- CuC5N2H5I (space group P-1): r²SCAN+rVV10 mean Bader basin volume (Cu) 14.3 Å³, mean Bader basin volume (C) 9.1 Å³, mean Bader basin volume (N) 14.5 Å³, mean Bader basin volume (H) 6.2 Å³, mean Bader basin volume (I) 41.4 Å³
- CCa₂Ge₂Os₂ (space group C2/m, no. 12): r2SCAN mean Bader basin volume (Ca) 13.4 Å³, mean Bader basin volume (Os) 22.3 Å³, mean Bader basin volume (Ge) 21.2 Å³, mean Bader basin volume (C) 13.3 Å³
- AlTiVW (space group F4̄3m, no. 216): r2SCAN mean Bader basin volume (Ti) 10.4 Å³, mean Bader basin volume (V) 12.2 Å³, mean Bader basin volume (W) 24.1 Å³, mean Bader basin volume (Al) 13.9 Å³
- BaIrP (space group P213): r2SCAN mean Bader basin volume (Ba) 24.9 Å³, mean Bader basin volume (Ir) 24.4 Å³, mean Bader basin volume (P) 19.4 Å³
- CrNaO₇V₂ (space group C2, no. 5): r²SCAN+U mean Bader basin volume (Na) 8.3 Å³, mean Bader basin volume (Cr) 7.8 Å³, mean Bader basin volume (V) 7.4 Å³, mean Bader basin volume (O) 15.1 Å³
- AlAuBi (space group P4/nmm, no. 129): r2SCAN mean Bader basin volume (Au) 30.2 Å³, mean Bader basin volume (Al) 8.0 Å³, mean Bader basin volume (Bi) 27.8 Å³
- AsSb₂Sc₄Se (space group P2/m, no. 10): r2SCAN mean Bader basin volume (Sc) 11.8 Å³, mean Bader basin volume (Sb) 36.6 Å³, mean Bader basin volume (As) 31.8 Å³, mean Bader basin volume (Se) 30.7 Å³
- B₂NiPt₃ (space group Pm, no. 6): r2SCAN mean Bader basin volume (Ni) 10.5 Å³, mean Bader basin volume (Pt) 16.8 Å³, mean Bader basin volume (B) 6.2 Å³
- InRh₂Ti (space group P4/mmm, no. 123): r2SCAN mean Bader basin volume (Rh) 18.8 Å³, mean Bader basin volume (Ti) 9.0 Å³, mean Bader basin volume (In) 16.1 Å³
- GeOsSc (space group P6̄2m, no. 189): r2SCAN mean Bader basin volume (Sc) 9.9 Å³, mean Bader basin volume (Os) 21.5 Å³, mean Bader basin volume (Ge) 16.8 Å³
- Y3AuZn2 (space group P4/mmm): r2SCAN mean Bader basin volume (Y) 16.9 Å³, mean Bader basin volume (Au) 31.3 Å³, mean Bader basin volume (Zn) 27.2 Å³
- Sr3Ca2Sb3 (space group P63/mcm): r²SCAN+rVV10 mean Bader basin volume (Sr) 23.2 Å³, mean Bader basin volume (Ca) 16.0 Å³, mean Bader basin volume (Sb) 53.0 Å³
- AmF₁₂Zr₂ (space group C2/m, no. 12): r2SCAN mean Bader basin volume (Am) 13.9 Å³, mean Bader basin volume (Zr) 9.5 Å³, mean Bader basin volume (F) 13.4 Å³
- LaRh₅ (space group Imma, no. 74): r2SCAN mean Bader basin volume (La) 19.8 Å³, mean Bader basin volume (Rh) 16.8 Å³
- BaZrSeS2 (space group P4/mmm): r²SCAN+rVV10 mean Bader basin volume (Ba) 28.4 Å³, mean Bader basin volume (Zr) 12.2 Å³, mean Bader basin volume (Se) 32.6 Å³, mean Bader basin volume (S) 29.4 Å³
- Au₆Ba₂GaZn (space group R3̄m, no. 166): r2SCAN mean Bader basin volume (Ba) 27.8 Å³, mean Bader basin volume (Au) 26.9 Å³, mean Bader basin volume (Zn) 13.6 Å³, mean Bader basin volume (Ga) 13.0 Å³